HI* + O* → OH* + I* on an Al/Co-terminated CoAl(110) slab | r²SCAN+rVV10//rev-vdW-DF2 (remark: the same calculation in rev-vdW-DF2 missed its lab check; no saddle was found on the path; the slab's lower magnetic state isn't used) | maximum energy along the proposed reaction path, relative to the separately adsorbed reactants 0.08 eV
Mo(PF₃)₅ adsorbed on the Si-terminated (101̄1) surface of hexagonal MoSi₂ | r²SCAN+rVV10//rev-vdW-DF2 (remark: the same calculation in rev-vdW-DF2 missed its lab check) | formation energy (reference phases: Mo(s), HF(g), PH₃(g), H₂(g)) -11.40 eV
the gas-phase reaction SiH2(NMe2)2 + H2O → SiH2(NMe2)(OH) + HNMe2 | r²SCAN-D4//PBE0-D3(BJ) (remark: not checked against measurements) | enthalpy of reaction at 298 K -38.5 kJ mol⁻¹
the reaction MoOI3* → MoOI2* + I* on Mo(321) | harmonic transition-state theory on r²SCAN+rVV10//rev-vdW-DF2 (remark: the same calculation in rev-vdW-DF2 missed its lab check on barriers; a pose with a barely broken bond is lower; the barrier may be too low, as DFT didn't follow the whole path) | log10 of the forward rate constant in s⁻¹ at 200 °C 12.1 | log10 of the forward rate constant in s⁻¹ at 300 °C 12.1 | log10 of the forward rate constant in s⁻¹ at 400 °C 12.2
cubic GaAs, point defect Pt(Ga), spin state with total moment 2 μB for defect charge +1 and 3 μB for defect charge 0 | HSE06 hybrid DFT (remark: the spin is unsure) | (1+/0) donor level above the valence band 0.20 eV | donor ionization energy (1+/0) 1.15 eV
gas-phase silylation Ir(acac)(cod) + Si2H6 → Ir(SiH3)(cod) + SiH3OC(CH3)(CHC(CH3)(O)), acac: acetylacetonate, cod: 1,5-cyclooctadiene | PBE0-D3(BJ)//ωB97X-D3(BJ) (remark: not checked against measurements) | ΔH_rxn at 298 K 124.3 kJ mol⁻¹
ZrN in Fm3̄m, #225, free-standing 0.92 nm thick (100) film, 4-atomic-layer film with current flowing along [001] at 300 K | PBEsol on rescaled r²SCAN geometries (remark: not checked against measurements) | ballistic conductance per unit width G/W 11.3 G₀/nm | ballistic conductance normalised to cross-sectional area 0.963 ×10¹⁵ S/m² | Sharvin conductance per unit area relative to the bulk value 0.910 | ratio of electrical conductivity to that of the bulk for a common constant relaxation time 0.775
gas-phase reaction Al(C2H5)2Cp → AlH(C2H5)Cp + C2H4 | r²SCAN+rVV10//PBE0-D3(BJ) (remark: the same calculation in ωB97M-V missed its lab check on main-group barriers) | enthalpy of activation at 298 K for a single step 141.8 kJ mol⁻¹
Br⁻ production by DEA to gas-phase RuBr(CO)₃ with Ru(CO)₃ as the neutral fragment | ωB97M-V//ωB97X-D3(BJ) (remark: not checked against measurements) | thermodynamic threshold (T = 0 K) -0.12 eV
β-Si3N4(0001) with 6.0 NH2 and 6.0 NH per nm², reaction N-H* + Si2H6 → N-SiH3* + SiH4 (first ligand exchange), 1.50 nm² cell | r²SCAN+rVV10 (remark: this method missed its lab check on barriers) | ΔE‡ (from the adsorbed state) 1.32 eV | apparent barrier referenced to separated reactants 0.99 eV | E_b,rev referenced to the adsorbed products 1.90 eV | overall energy barrier including desorption (largest rise from any state to a later one) 1.32 eV
Br-atom loss on electron ionization of gaseous PtBr₂(CO)₂ (products: PtBr(CO)₂⁺ + Br + 2 e⁻) | PBE0-D3(BJ)//ωB97X-D3(BJ) (remark: not checked against measurements) | thermodynamic threshold (T = 0 K) 11.22 eV
antipolar orthorhombic (Pbca) HfO₂ doped with 9.38 cat.% Ca, charge-compensated by oxygen vacancies on 4.69% of the O sites, fully relaxed, single Hf₂₉Ca₃O₆₁ SQS | r²SCAN+rVV10 (remark: not checked against measurements; the polar phase is strongly distorted; a more distorted form of the stress-free polar phase is lower) | relative energy (polar Pca2_1 phase = 0) -15.8 meV per formula unit
α-AlF₃(011̄2) plus one AlF₃ unit, ligand transfer F* + BCl3 → Cl* + BFCl2, which hands Cl to the added Al atom (originally bonded to 5 F; already with 2 Cl in place of as many F), lateral cell area of 1.92 nm² | HSE06-D3(BJ)//r²SCAN+rVV10 (remark: r2SCAN+rVV10 missed its lab check on barriers; a higher saddle may lie on the way; the barrier may be largely the molecule's release from another site) | barrier height measured from the adsorbed state 1.46 eV | energy of the TS referenced to the separated reactants 0.43 eV | overall barrier including desorption (largest rise from any state to a later one) 1.46 eV
gaseous Al(NHtBu)3 | PBE0-D3(BJ) | d(Al-N), centre to ligand 1.781 Å | IAO partial charge of the central Al atom 1.16 e | Q_Bader of the central Al 2.44 e
wurtzite AlN with Zn on 2.08% of the cation sites and O on 2.08% of the anion sites, stress-free, one quasi-random Al47ZnN47O cell, lowest unconstrained path found for polarization reversal in 48 formula units | DFT-LDA (remark: not checked against measurements) | ferroelectric switching barrier 93.2 meV per formula unit
the gas-phase ion-pair formation e⁻ + Ir(EtCp)2 → Ir(EtCp)⁺ + EtCp⁻ + e⁻ | r²SCAN-D4//ωB97X-D3(BJ) (remark: not checked against measurements) | thermodynamic threshold (T = 0 K) 9.22 eV